[r2SCAN] CuTiGe (Pnma, No. 62), (010) surface plane, t_film = 3.8 Å: average nearest-neighbor distance = 2.481 Å, height difference between the highest and lowest nuclei in the film = 2.384 Å, shortest nearest-neighbor distance = 2.463 Å